When a Si atom (bonded to 4 F, and to O of the surface) of intact adsorbed SiF4 on hydroxylated (0001) slab of wurtzite ZnO (bridging OH: 5.6 nm⁻²) (coverage 0.92 × 10¹⁴ cm⁻²) is calculated with r2SCAN+rVV10 (remark: the slab has an unscreened polarization field; a bond of the surface opens), the min. Si-F bond distance is 1.58 Å, the maximum Si–F bond length is 1.68 Å, the adsorbate–surface Si–O bond length is 1.70 Å and the height z (z = 0 at the top heavy atom of the adsorbate-free surface) is 1.1 Å.